[r²SCAN+rVV10//rev-vdW-DF2] SiHI2 adsorbed on the (131) surface of C54-phase TiSi2 with mixed Si/Ti termination (lattice parameters a < b < c) (remark: the same calculation in rev-vdW-DF2 missed its lab check; some starts fell apart, so it may be short-lived): ΔEf (vs. HI(g), SiH4(g), H2(g)) = -3.91 eV
[CCSD(T)//ωB97X-D3(BJ)] gas-phase proton-transfer reaction Ta(OH)F4 + H2O → Ta(OH)2F3 + HF (remark: the same calculation in ωB97M-V missed its lab check on activation energies; the saddle lies below the separated products; its basis overbinds saddles with such heavy atoms, so the barrier is probably too low): enthalpy barrier at 298 K with respect to the free reactants on the singlet potential energy surface = 8.5 kJ/mol
[optB86b-vdW on r²SCAN geometries] AlSc (Pm-3m), Re-for-Al substitution (remark: not checked against measurements): dissolution energy of Re with elemental bulk Re and Al as reference states = -0.11 eV
[r²SCAN+rVV10] Ga2O3 in the amorphous state, one triplet O2 molecule, at one cell's lowest site, centred 2.08 Å from the nearest atom of the undisturbed glass, closest contact O to O 2.57 Å, at rest (remark: a learned potential made the glass; the search can miss sites where the gas takes an electron or reacts): overall charge on the molecule by Bader partitioning = -0.08 e, molecular spin moment ratio μ_mol/μ_free = 0.96, intramolecular bond distance = 1.222 Å, maximum displacement magnitude among the glass matrix atoms = 0.50 Å, strain energy of the glass network = 0.39 eV